With r²SCAN, we obtain for Al2Sr2Zn15 [R-3m, no. 166] a cell volume per atom of 16.6 Å³/atom.

Calculations on BLaNi2Ru [P4/mmm, no. 123] with r²SCAN yield a Ni NQCC (absolute value) of 3.79 MHz, a Ni NQR frequency ν_NQR (highest line) of 1.92 MHz, an electric field gradient (EFG) Vzz at ruthenium nuclei of -7.48 ×10²¹ V/m², an EFG asymmetry parameter η at the Ru site of 0.00, a Ru NQCC (absolute value) of 83.2 MHz and a Ru NQR frequency ν_NQR (highest line) of 25.0 MHz.

With r²SCAN, we obtain for AuPSn2 [R-3m, no. 166] a spectral extent of optical hyperbolicity of 0.00 eV and a mean imaginary dielectric constant ε₂ due to interband transitions at wavelengths of 800 to 2500 nm of 61.

Calculations on C9H14N4O [P-1, no. 2] with r2SCAN+rVV10 yield a shear modulus G of 7.5 GPa, a Young's modulus of 19.0 GPa, a Poisson's coefficient ν of 0.28, a mass per unit volume of 1.45 g cm⁻³, a bulk modulus (K) of 12.7 GPa and a universal elastic anisotropy index of 2.6.

Calculations on Ag8Al2Zn [C2/m, no. 12] with r²SCAN yield a cell volume per atom of 16.5 Å³/atom.

With r2SCAN+rVV10, we obtain for C26H28Cl2CuN4O8 [P-1, no. 2] a spontaneous magnetization of 0.018 T.

Calculations on Mg2InSn2 [P4/mbm] with r²SCAN yield an absorptive part of the interband relative permittivity at 0.5 eV of 93, an absorptive part of the interband relative permittivity at 0.75 eV of 42, an absorptive part of the interband relative permittivity at 1 eV of 21, an absorptive part of the interband relative permittivity at 1.25 eV of 20, an absorptive part of the interband relative permittivity at 1.5 eV of 27 and an absorptive part of the interband relative permittivity at 2 eV of 39.

Calculations on Au2NOSc6 [Fm-3m, no. 225] with r²SCAN yield an average volume of scandium atoms by Bader partitioning of 11.1 Å3, an average volume of gold atoms by Bader partitioning of 37.2 Å3, an average volume of oxygen atoms by Bader partitioning of 11.9 Å3 and an average volume of nitrogen atoms by Bader partitioning of 13.4 Å3.